DFT results

* non-crystalline Ga-Zn oxide of metal composition Ga:Zn = 2:1, Ga atom (bonded to 4 O; 3.33 Å from the defect) at interstitial H (charge -1; as H on metal; nearest metals Ga at 1.6 Å, Zn at 2.5 Å, Zn at 3.0 Å, Zn at 3.1 Å and Zn at 3.2 Å): HSE06 on r2SCAN geometries (remark: such values missed their lab check; a learned potential made the glass; usually not the lowest form at this charge) nuclear quadrupole coupling constant C_Q of ⁷¹Ga -15.6 MHz